Calculated properties

## RbTiBr3 (P63/mmc, hexagonal), -1.6% biaxial strain in the (11-20) plane
OFR2 results
remark: doubtful: the k-mesh, or the interpolation on it, may be too coarse
net magnetic moment: 0.3 μB/atom

## Rb2Cu2STe (Amm2, orthorhombic), +1.5% uniaxial strain along [010]
GGA-PBEsol results
volume: 33 Å³/atom

## BiO2 (C2/c, monoclinic)
LDA results
remark: doubtful
hole mass (harmonic mean over directions): 2.000 m_e

## Ir3PtAl4 (P2/m)
PET-MAD-S 1.6 (machine-learned potential) results
bulk modulus: 191 GPa

## WAs (Pnma, orthorhombic)
rev-vdW-DF2 results
volume: 16 Å³/atom

## Sr2CoAl2O6 (C2/m)
r²SCAN results
density: 4.325 g/cm³
mean distance to the nearest neighbour: 1.873 Å
lattice constant a: 9.375 Å
lattice constant b: 5.743 Å
lattice constant c: 6.025 Å
β of the conventional cell: 114.6 °

## Sc2Ru4GaZn (P4/mmm, tetragonal)
PET-MAD-S 1.6 (machine-learned potential) results
lowest optical phonon at the zone centre (negative if imaginary): 58.79 cm⁻¹

## In7Te (Fm-3m, cubic), -1.6% uniaxial strain along [111]
r²SCAN results
remark: doubtful: the k-mesh, or the interpolation on it, may be too coarse
lattice constant a: 9.595 Å
density: 7.005 g/cm³
longest distance from Te to its first shell of neighbours: 3.415 Å
mean transverse strain: 0.449 %